Computed values

| Compound | Case | Method | Remark | Defect effective U parameter centered on charge state +1 [eV] | Defect effective U parameter centered on charge state 0 [eV] | Defect effective U parameter centered on charge state -1 [eV] |
|---|---|---|---|---|---|---|
| silicon vacancy close to the interface between a SiO₂ overlayer and 4H-SiC(11̄00) | on the 4H-SiC side, 3.7 Å from interface 1, site with 4 C nearest neighbors | r²SCAN | one site in one model; the defect moves or rebonds away from this site; the same calculation in HSE06 missed its lab check | 0.77 | -0.43 | 0.72 |